Compound; Case; Functional; Remark; Result
bare Cu(100); one impact of a neutral 50 eV Ar atom, incident along the normal, on a line that passes 0.95 Å from Cu at the top and 1.75 Å from Cu at the top, slab at 0 K; RPBE on r2SCAN geometries; "not checked against measurements; an atom ended towards the impact's periodic image; one trajectory, not a mean"; residual energy change ΔE (relaxed slab and departed species at rest minus unperturbed slab and free projectile) 0.56 eV
initially bare monoclinic HfO2(-111), after adding 10.7 HF per nm²; one impact of a neutral 50 eV Ar atom, perpendicular impact, aimed 1.26 Å laterally from a H atom lying 0.3 Å beneath the top and 1.79 Å from a F atom 0.2 Å beneath the top, 0 K slab; r2SCAN meta-GGA; "not checked against measurements; a longer run might end differently; one trajectory, not a mean"; residual energy change ΔE (relaxed slab and departed species at rest minus unperturbed slab and free projectile) 1.28 eV
amorphous Si3N4 bearing fluorine and NH in a rearranged geometry; one impact of a neutral 35 eV Ar atom, normal incidence at 0 K, aimed 0.1 Å off the highest Si, the path missing an F 0.6 Å above the top by 0.69 Å and an Si 0.8 Å below the top by 0.10 Å; RPBE on r2SCAN geometries; "not checked against measurements; a longer run might end differently; one trajectory, not a mean; a learned potential made the glass"; residual energy change ΔE (relaxed slab and departed species at rest minus unperturbed slab and free projectile) 2.58 eV
pristine Mo(110); one impact of a neutral 75 eV Ar atom, impacting along the normal, in-plane distances 0.87 Å from the uppermost Mo and 0.84 Å from an Mo 2.1 Å below the top, at 0 K; RPBE on r2SCAN geometries; "not checked against measurements; not converged with the k-mesh; one trajectory, not a mean"; residual energy change ΔE (relaxed slab and departed species at rest minus unperturbed slab and free projectile) 7.50 eV
F-covered α-cristobalite SiO2(101) (4.9 F atoms/nm²); one impact of a neutral 25 eV Ar atom, incident at 0° to the surface normal, trajectory 0.67 Å from F (height 0.9 Å above the top) and 1.21 Å from Si (depth 0.6 Å below the top), 0 K slab; r2SCAN+rVV10 on r2SCAN geometries; "not checked against measurements; one trajectory, not a mean"; residual energy change ΔE (relaxed slab and departed species at rest minus unperturbed slab and free projectile) 3.25 eV
clean Si(100)-p(2×2) asymmetric-dimer surface after addition of 10.2 Cl/nm²; one impact of a neutral 25 eV Xe atom, normal incidence at 0 K, aimed 0.1 Å off the highest Si, the path missing an Cl 1.0 Å above the top by 1.85 Å and a top-level Si by 0.10 Å; PBEsol on r2SCAN geometries; "not checked against measurements; one trajectory, not a mean"; residual energy change ΔE (relaxed slab and departed species at rest minus unperturbed slab and free projectile) 2.31 eV
bare W(100); one impact of a neutral 25 eV He atom, incident along the normal, on a line that passes 1.63 Å from W at the top and 1.06 Å from W 1.5 Å below the top, slab at 0 K; r2SCAN meta-GGA; "not checked against measurements; a longer run might end differently; the slab is thin for this impact; one trajectory, not a mean"; irreversible energy change: relaxed slab with the He and all ejecta at rest, over the untouched slab and the free projectile 5.89 eV